Computed values

CCSD(T)//ωB97X-D3(BJ) run on gas-phase dissociative ionization e⁻ + CH2(SiMe3)2 → (CH3)2SiCH2Si(CH3)3 + CH3⁺ + 2 e⁻, parent molecule: bis(trimethylsilyl)methane (remark: not checked against measurements) finished: reaction threshold energy from thermochemistry at 0 K = 13.73 eV